Simulation summary

Task: estimate the transition-state theory on HSE06-D3(BJ)//r²SCAN+rVV10 result for the reaction O-H* + MoOF4 → O-MoOF3* + HF at a full inhibitor layer of bis(dimethylamino)dimethylsilane (bound by SiMe2(NMe2)2 + H* → SiC4H12N* + C2H7N; 2.1 per nm²), less one molecule per cell, on a-SiO₂ (4.1 OH/nm²) (at a gas pressure of 10 Pa, in a 1.45 nm² simulation cell) (remark: not checked against measurements; one patch of a glass that a learned potential made; the reference layer relaxed to a lower form; the slab has a lower form; with estimated vibrations).
Answer: log10 of the net rate per site in s⁻¹ at 250 °C, for this reaction in the absence of competing ones -1.2, log10 of the net rate per site in s⁻¹ at 400 °C, for this reaction in the absence of competing ones -1.0 and log10 of the net rate per site in s⁻¹ at 550 °C, for this reaction in the absence of competing ones -0.9